DFT results

At the r²SCAN level, FeKP2S7 (C2) shows a formation energy of -0.56 eV per atom.
At the r2SCAN+rVV10 level, In2FeSe4 (I-4) shows a formation energy of -0.57 eV per atom.
According to r2SCAN+rVV10, Al2HgGeI8 (C2/m) has a formation energy of -0.50 eV per atom.
According to r²SCAN, Be17Hf2 (P63/mmc) has a formation energy of -0.24 eV per atom.
At the r2SCAN+U level, VTi2Sr3O8 (P-3m1) shows a formation energy of -3.14 eV per atom.
According to r²SCAN, Ti4GeBi2 (I4/mcm) has a formation energy of -0.43 eV per atom.
At the r²SCAN level, Ga3Co2La3 (C2/m) shows a formation energy of -0.46 eV per atom.
At the r2SCAN+rVV10 level, TlPCl3 (P-1) shows a formation energy of -0.87 eV per atom.